Q: What does DFT (PBEsol) give for triclinic Li2W2O7 (lithium ditungstate) in P-1?
A: The mean electron mass is 3.34 m_e.

Q: What does rev-vdW-DF2 give for orthorhombic WMoSTe3 in Pmc2_1 (+2% biaxial strain parallel to (001))?
A: The mean electron mass is 0.62 m_e.

Q: What does PBEsol+D3(BJ) give for tetragonal TeBr2 (tellurium(II) bromide) in P4_2/mnm (external pressure of 1 GPa) (remark: doubtful)?
A: The mean electron mass is 0.33 m_e.

Q: What does r2SCAN+rVV10 give for vacancy-ordered double perovskite cesium hexaiodoplatinate(IV) (+0.8% biaxial strain parallel to (111))?
A: The mean electron mass is 0.35 m_e.

Q: What does PBE+D3(BJ) give for monoclinic CdZnP2S6 in C2?
A: The mean electron mass is 0.29 m_e.

Q: What does DFT-LDA give for AlBN2 in P-4m2 (-2.4% biaxial strain in the (001) plane)?
A: The mean electron mass is 0.49 m_e.

Q: What does DFT (r2SCAN) give for In3GaTe2S2 in P3m1 (+1.5% biaxial strain in the (0001) plane, other dimensions held)?
A: The mean electron mass is 0.14 m_e.

Q: What does SCAN give for a two-dimensional crystal of In4Se3S (strained +2.4% along both in-plane axes)?
A: The mean electron mass is 0.20 m_e.

Task: estimate the rev-vdW-DF2 result for BP in P-6m2 (-2% biaxial strain in the (0001) plane).
Answer: mean electron mass 0.31 m_e
Experimentally, unstrained BP (zincblende, F-43m) has an electron mass of 0.67 m_e (300 K).

Q: What does DFT (r2SCAN) give for orthorhombic scandium indium nitride Sc5In3N8 in Pmm2 ([010] axis strained uniaxially by +2.4%)?
A: The mean electron mass is 0.37 m_e.

Q: What does DFT (PBEsol) give for monoclinic Tl3AsSe2S in Cm (+1.5% biaxial strain parallel to (001)) (remark: doubtful: the gap is so narrow that the bands may be inverted)?
A: The mean electron mass is 0.26 m_e.

Task: estimate the DFT-LDA result for Ge2SSe in Pmn21.
Answer: mean electron mass 0.28 m_e

Task: estimate the DFT (PBE) result for triclinic lithium copper tungsten oxide Li2CuW2O8 in P-1 ([100] axis strained uniaxially by +1.5%).
Answer: mean electron mass 1.25 m_e

Q: What does SCAN give for NaHZr2O5 in Cm?
A: The mean electron mass is 1.39 m_e.

Task: estimate the PBEsol+U result for orthorhombic strontium barium zirconium oxide SrBaZr2O6 in Amm2.
Answer: mean electron mass 0.53 m_e

Q: What does DFT (PBE) give for monoclinic ZrTiO4 (zirconium titanate) in C2/m?
A: The mean electron mass is 0.80 m_e.